Simulation summary

According to optB88-vdW//r2SCAN+rVV10, a full inhibitor layer of hexafluoroacetylacetone (enol) (bound by Hhfac → C5HO2F6* + ½ H2) on bare W(110) surface (supercell area 1.48 nm², surface density 2.0 molecules per nm²) (remark: r2SCAN+rVV10 missed its lab check on layers' densities and losses) has a reaction energy per molecule, averaged over the layer of -3.83 eV and a re-adsorption reaction energy of the least strongly bound molecule of -3.83 eV.
At the r2SCAN+rVV10//rev-vdW-DF2 level, *CH₃CH₂CHCH₂ → *CH₃CHCHCH₂ + *H over Ir(211) (remark: not checked against measurements) shows a reaction energy at infinite separation of the adsorbed species of -1.02 eV.
According to binary-encounter-Bethe (BEB) theory on Hartree-Fock orbitals with an ωB97M-V threshold, gaseous Zr(OEt) (name: ethoxozirconium) (remark: not checked against measurements; Hartree-Fock's electronic state may differ from DFT's) has a total electron impact ionisation cross-section at 50 eV of 12.4 Å², a total electron impact ionisation cross-section at 70 eV of 12.6 Å², a total electron impact ionisation cross-section at 100 eV of 12.0 Å², a total electron impact ionisation cross-section at 200 eV of 9.34 Å², a total electron impact ionisation cross-section at 500 eV of 5.45 Å² and a total electron impact ionisation cross-section at 1000 eV of 3.30 Å².
At the B2GP-PLYP-D3(BJ)//ωB97X-D3(BJ) level, the gas-phase dissociative electron attachment e⁻ + InCl3(OMe2) → InCl3⁻ + Me2O (remark: not checked against measurements) shows a minimum energy thermochemically required for the reaction at 0 K of -1.34 eV.
According to r2SCAN meta-GGA, Al substituting for Ni at the (011) twin boundary in MnP-type NiSi (substituting for Ni 3.1 Å from the boundary plane, one solute atom per 0.66 nm²) (remark: not checked against measurements) has a solute segregation energy, referenced to a substitutional site in bulk NiSi (negative values favour segregation) of -0.03 eV.
At the transition-state theory on optB88-vdW//r2SCAN+rVV10 (no better than guessing on published processes) level, the initial uptake of RuO4 after the inhibitor benzenethiol (100 Pa; a layer with a one-molecule gap in each cell wherever it stays) on bare Cu(111) versus methylated amorphous SiO2 (a model of SiOCH), with 2.8 Si-CH3 and 1.4 OH per nm² (precursor at 10 Pa) (remark: r2SCAN+rVV10 missed its lab check on sticking probabilities; first steps on ideal surfaces, not a film's selectivity; one patch of a glass that a learned potential made; the slab may have a lower form; this approach missed its lab check on selectivity; uptake on Cu(111) is rough; uptake on SiOCH may be too low) shows a log10 of the uptake rate ratio of Cu(111) to SiOCH at 150 °C of 6.4 and a log10 of the uptake rate ratio of Cu(111) to SiOCH at 250 °C of 5.3.
According to CCSD(T)//ωB97X-D3(BJ), the gas-phase dissociative ionization e⁻ + BCpCl2 → BCpCl⁺ + Cl + 2 e⁻ (remark: not checked against measurements) has a minimum energy thermochemically required for the reaction at 0 K of 10.08 eV.
According to r2SCAN meta-GGA, a substitutional Mg impurity (MgSi) in Si (total magnetic moment 3 μB for q = +1 and 2 μB for q = 0) (remark: the spin is unsure; one charge would lose its carrier to a band) has a ΔQ (+1/0) of 0.59 amu^½ Å and a max. atomic displacement, +1/0 of 0.04 Å.
According to PBE0-D3(BJ)//ωB97X-D3(BJ), the gas-phase ion-pair formation e⁻ + Se(OEt) → Se⁻ + OEt⁺ (rearranged) + e⁻ (remark: not checked against measurements) has a minimum energy thermochemically required for the reaction at 0 K of 6.72 eV.
According to transition-state theory on rev-vdW-DF2//r2SCAN+rVV10, the etch step *TiF2 + HF(g) → *TiF2-F + H (on 1 O) (HF splitting its H-F bond) on fluorinated rutile TiO2(110), with 5.2 terminal F and 5.2 bridging F per nm² (at a site where one Ti atom starts bonded to O at 1.86, O at 1.90, O at 1.90, O at 2.02, F at 1.97, F at 1.97 Å, 1.15 nm² cell) (remark: not checked against measurements; sensitive to the slab's thickness; the surface is metastable, as it has a lower form) has a log10 r (r in s⁻¹ per free site) from the gas phase at 1 Torr, 25 °C of -14.3, a log10 r (r in s⁻¹ per free site) from the gas phase at 1 Torr, 250 °C of -7.3, a log10 r (r in s⁻¹ per free site) from the gas phase at 1 Torr, 600 °C of -3.6, a log10 of the kinetic constant in s⁻¹ for the adsorbed molecule passing over the barrier at 25 °C of -7.6 and a log10 of the kinetic constant in s⁻¹ for the adsorbed molecule passing over the barrier at 250 °C of 0.5.
According to ωB97M-V//r2SCAN+rVV10, the ligand transfer F* + TiCl4 → Cl* + TiFCl3, which hands Cl to a top Al atom (originally bonded to 4 F and 2 O) on AlOF in the amorphous phase (simulation cell with a 1.39 nm² cross-section parallel to the surface) (remark: r2SCAN+rVV10 missed its lab check on barriers; a higher saddle may lie on the way; a lower path may exist; one site of one small amorphous model; the barrier may be largely the molecule's release from another site; the starting site has a lower form) has an E(TS) − E(adsorbed state) of 1.58 eV, a relative energy of the transition state, with the separated reactants as zero of 0.04 eV and a barrier for the reverse step, starting from the adsorbed products of 0.60 eV.
According to HSE06 hybrid DFT, a substitutional nitrogen impurity (N_O) in amorphous In-Ga-Zn-O of composition In:Ga:Zn = 3:2:1 (on O site, pre-defect bond distances to Ga/In/In = 1.84/2.08/2.11 Å) (remark: a learned potential made the glass; not checked against measurements, and a related check on crystals missed; the RPA puts such levels lower in energy; one site in one model) has an E_CBM - E(1+/1−) of 0.36 eV.
According to a collision-limit estimate on r2SCAN-D4//PBE0-D3(BJ), the gas-phase reaction MoCl3 → MoCl2 + Cl (remark: not checked against measurements) has an upper-limit estimate of log10(k∞ / s⁻¹) at T = 200 °C of -26.5, an upper-limit estimate of log10(k∞ / s⁻¹) at T = 300 °C of -18.9 and an upper-limit estimate of log10(k∞ / s⁻¹) at T = 400 °C of -13.6.
According to r2SCAN+rVV10, a substrate-free ZrO₂ film with a thickness of 8 cation layers, cut parallel to the (001) plane of the polar Pca21 crystal (polarization along c, per 27 Å² cell: 2 H₂O on each side, 1 H⁺ removed from the positive side and added to the negative side) (remark: not checked against measurements) has an expansion (+) or contraction (−) of the 1–2 cation layer spacing relative to bulk (numbering starts at the face the polarization points toward) of -0.3 %, an expansion (+) or contraction (−) of the 2–3 cation layer spacing relative to bulk (numbering starts at the face the polarization points toward) of -0.6 %, an expansion (+) or contraction (−) of the 3–4 cation layer spacing relative to bulk (numbering starts at the face the polarization points toward) of -0.2 %, an expansion (+) or contraction (−) of the 4–5 cation layer spacing relative to bulk (numbering starts at the face the polarization points toward) of -0.2 %, an expansion (+) or contraction (−) of the 5–6 cation layer spacing relative to bulk (numbering starts at the face the polarization points toward) of -0.2 % and an expansion (+) or contraction (−) of the 6–7 cation layer spacing relative to bulk (numbering starts at the face the polarization points toward) of 0.1 %.
According to ωB97M-V//ωB97X-D3(BJ), the Nb(OH)⁻ + O dissociation channel of electron attachment to an isolated NbO(OH) molecule (remark: not checked against measurements) has a minimum energy thermochemically required for the reaction at 0 K of 6.64 eV.
According to r2SCAN+rVV10//rev-vdW-DF2, the (101) surface of Ni2Si in Pnma (outer planes as cut: Si/Ni/Ni/Ni at depths of 0.0/0.2/0.3/0.7 Å, axes: 5.0 × 3.7 × 7.0 Å) (remark: not checked against measurements) has an E_surf (at mid-range chemical potentials) of 2.37 J/m^2.